Calculated properties

Formula	Symmetry	Case	Functional	Remark	Result	experimental value
2H-niobium diselenide	P6_3/mmc	Mo substituting for Nb, 1 in 8	DFT (LDA)	-	near-Fermi-level density of states (DOS, window half-width ≈ 0.4 eV) 0.687 states/eV per atom	-
Zr3Ti3Ge2Si	P31m	-	DFT-r2SCAN	-	near-Fermi-level density of states (DOS, window half-width ≈ 0.4 eV) 0.644 states/eV per atom	-
ordered AlP0.75As0.25	P3m1	-	DFT (LDA)	-	effective mass of electrons 0.33 m₀	-
ordered Hf2.5Zr0.5Co	Cm	-	DFT-PBEsol	-	mean atomic volume 19 Å³ per atom	-
BaAg4Sb2	P4_2/mnm	(001) face, 11.2 Å film	DFT-r2SCAN	-	near-Fermi-level density of states (DOS, window half-width ≈ 0.2 eV) 0.226 states/eV per atom	-
Fe4Co8SiGe3	Pm-3m	-	PET-OMat-S (machine-learned potential)	-	transverse sound velocity v_t of the polycrystalline aggregate 2.778 km/s; Debye temperature derived from elastic moduli 409.8 K	-
ZrTa5Ru8Ga2	P2/m	-	PET-MAD-S 1.6 (machine-learned potential)	-	G_H 63.87 GPa; VRH Young's modulus 171.6 GPa; highest Γ-point phonon frequency of the simulation cell 216.5 cm^-1; ν (Hill average) 0.344; polycrystalline P-wave velocity 4.547 km/s; transverse sound velocity v_t of the polycrystalline aggregate 2.219 km/s	-
Ba7Bi3O2	I4/mmm	W substituting for Bi (9-fold site), 1 in 6	DFT-r2SCAN	-	substitutional energy 7.7 eV	-
LaYO2	R-3m	-	MACE-MPA-0 (machine-learned potential)	-	mean atomic volume 21 Å³ per atom	-
Sb4Se3	R-3m	neutral native Sb interstitial, 28-atom cell, Sb-rich	BLYP+D3	doubtful: it includes the strain energy of another functional's geometry	E_form 3.5 eV	-
LaAl3S6	R3	-	DFT-r2SCAN	-	B_0 76 GPa	-
CaMg6Zn6	P6/mmm	Pb substituting for Mg (15-fold site), 1 in 18	DFT-r2SCAN	-	unit-cell parameter a 5.399 Å; unit-cell edge length c 9.696 Å; average nearest-neighbor distance at the 15-coordinate dopant site 3.237 Å; change in cell volume per atom 1.137 %	-
TlAsTe2	R3m	(11-20) face, 8.3 Å film	DFT-PBEsol	-	surface formation energy 0.3 J/m^2	-
AgCu	Cmmm	-	DFT-PBEsol	-	mean atomic volume 14 Å³ per atom	-
ZrSe2Br2	C2/m	Cl substituting for Br, 1 in 12	RS-DDH	-	calculated widest gap in the density of states around E_F 2.372 eV; calculated electronic gap between occupied and empty levels 2.372 eV	-
tungsten trioxide	Pbcm	-	DFT-HSE06	-	calculated widest gap in the density of states around E_F 2.684 eV; calculated electronic gap between occupied and empty levels 2.684 eV	WO3 (P21/c): band gap = 2.7 eV (indirect)
Sr2Pd3InGe4	C222	Si substituting for Ge (site 2 of 3), 1 in 12	DFT (LDA)	doubtful: it includes the strain energy of another functional's geometry	substitutional energy -0.1 eV	-
PdAg5	Cmmm	(010) surface, 12.0 Å film	r2SCAN+SOC	-	surface formation energy 1.0 J/m^2	-
PdWP2	P63/mmc	-	DFT-PBEsol	-	mean atomic volume 15 Å³ per atom	-
SrAu2In	P6_3/mmc	-	DFT-r2SCAN	-	ΔH_f -0.6 eV atom⁻¹	-
Ti6CN2O3	C2/m	(100) face, 19.1 Å film	r2SCAN+D3(BJ)-ATM	-	calculated E_g 0.0 eV	-
GaAlTe3	Cc	-	DFT-r2SCAN	-	ΔH_f -0.5 eV atom⁻¹	-
Zn2OS	I-42d	(110) face, 7.0 Å film	DFT-PBEsol	-	surface formation energy 0.7 J/m^2	-
BeZn2Te3	Imm2	(100) face, 10.4 Å film	DFT-HSE06	-	electron affinity 3.1 eV	-